We ran r2SCAN on one hydrogen atom introduced into the amorphous WSi2 structure (mean over cells) (remark: not checked against measurements; a cell of the glass isn't fully settled; a learned potential made the glass) and found that its zero-point correction to the solution energy at the most stable site (from H2 gas) is 0.05 eV.